Computed values

Calculations on a BaAu₅(101̄0) slab in P6/mmm (film thickness 12.0 Å) with HSE06 (remark: doubtful: it includes the strain energy of another functional's geometry) yield an E_surf of 0.84 J/m2.

With HSE06, we obtain for cadmium-site gold (site 2 of 2) in Mg₃Cd₂HgS₆ in Cm (1/6 substitution) a calculated maximum bandgap in the neighbourhood of the Fermi energy of 1.538 eV, a calculated HOMO-LUMO gap of 0.578 eV, a net spin magnetic moment per cell of 1 Bohr magnetons and a maximum site-projected spin moment of 0.290 Bohr magnetons.

Calculations on the (110) surface of ScHfZn2 in P4/mmm (6.9 Å film) with optB88-vdW (remark: doubtful: it includes the strain energy of another functional's geometry) yield an E_surf of 1.77 J/m2.

With PET-MAD-S 1.6 (machine-learned potential), we obtain for a Th₂Pd₂In(100) slab in P4/mbm (film thickness 7.8 Å) an E_surf of 1.51 J/m2.

Calculations on a neutral In vacancy (site 4 of 6) in In6AlAs2Sb5 in Cm (42-atom cell) with PBEsol (remark: doubtful: the moment doesn't fit the electron count, so bands are partly filled on this k-mesh) yield a calculated HOMO-LUMO gap of 0.000 eV.

Calculations on RhPt in I4₁/amd with PBEsol yield a density of electronic states g(E) within roughly 0.4 eV on either side of the Fermi level of 1.563 states/eV per atom.

Calculations on the (010) surface of Ag2HgGeS3Te in Cm (12.0 Å film) with WC yield a conduction band minimum below the vacuum level of 4.70 eV.

With PBEsol, we obtain for a neutral molybdenum vacancy (next to 2 Cr, 8 Ir and 2 Mo) in Mo₂CrIr₅ in Amm2 (32 atoms per supercell, pure elements as reference) a defect formation energy of 3.12 eV.

With PBEsol, we obtain for Mo substituting for W in WZnAl2 in I-4m2 (1 in 9) a density of electronic states g(E) within roughly 0.4 eV on either side of the Fermi level of 0.177 states/eV per atom.

Calculations on magnesium dicarbide in P4₂/mnm with HSEsol yield a calculated maximum bandgap in the neighbourhood of the Fermi energy of 3.613 eV and a calculated HOMO-LUMO gap of 3.613 eV.

With PBEsol, we obtain for a neutral ruthenium vacancy in Ru₂CuZn₉ in P4/mmm (48 atoms per supercell) a density of electronic states g(E) within roughly 0.4 eV on either side of the Fermi level of 0.402 states/eV per atom.

With PBEsol, we obtain for a Cs₂PbCl₂Br₂(100) slab in I4/mmm (film thickness 8.4 Å) an E_surf of 0.13 J/m2.

Calculations on a Co₂PtCu₂(110) slab in Immm (film thickness 4.2 Å) with r²SCAN yield an E_surf of 1.67 J/m2.

Calculations on Ag substituting for Rh (next to 8 Pt and 4 Rh) in Rh3Pt4Pd in C2/m (1 in 12) with r²SCAN yield a density of electronic states g(E) within roughly 0.4 eV on either side of the Fermi level of 1.482 states/eV per atom.

Calculations on an Ag₂Cu₃Al₈(110) slab in Cmmm (film thickness 13.7 Å) with HSEsol yield a work function φ of 4.34 eV.

With r²SCAN, we obtain for a neutral yttrium vacancy (site 2 of 3) in Y₅Sc₃Sb₈ in R3̄m (32 atoms per supercell, pure elements as reference) a defect formation energy of 5.18 eV.